[PET-OMat-S (machine-learned potential)] RbCsAg2Au2P2 (C2): ΔE_f = -0.34 eV per atom
[DFT (r2SCAN)] BeCdZn₂S₄ (R3m, no. 160): ΔE_f = -0.94 eV per atom
[SevenNet-l3i5 (machine-learned potential)] NiTa (P4/nmm, no. 129): ΔE_f = -0.23 eV per atom
[r²SCAN+D3(BJ)] Sb₄Se₃ (R-3m, no. 166): ΔE_f = -0.18 eV per atom
[vdW-DF3-opt1] ordered CdI₀.₅Cl₁.₅ (Cm, no. 8): ΔE_f = -1.14 eV per atom
[DFT (r2SCAN)] ordered Ga₀.₂Al₀.₈As (Imm2, no. 44): ΔE_f = -0.60 eV per atom
[DFT-PBEsol] CoInSi (P2₁/m, no. 11): ΔE_f = -0.27 eV per atom
[hybrid DFT (HSE06)] CrCu₈ (I4/mmm, no. 139): ΔE_f = 0.05 eV per atom
[DFT (r2SCAN)] HRhSe₂ (Pmn2₁, no. 31) (remark: doubtful: it includes the strain energy of another functional's geometry): ΔE_f = -0.31 eV per atom
[BLYP] ordered ZrS₁.₇₅Te₀.₂₅ (R3m, no. 160): ΔE_f = -1.53 eV per atom
[hybrid DFT (HSE06)] Nb₄B₂SnP (P-6m2, no. 187) (remark: doubtful: it includes the strain energy of another functional's geometry): ΔE_f = -0.78 eV per atom
[DFT (r2SCAN)] Pb₃S₂I₂ (C2/m, no. 12): ΔE_f = -0.78 eV per atom